Calculated properties

ZnMnTi2O6 (R3), (10-17) surface by r2SCAN => surface energy 0.94 J/m2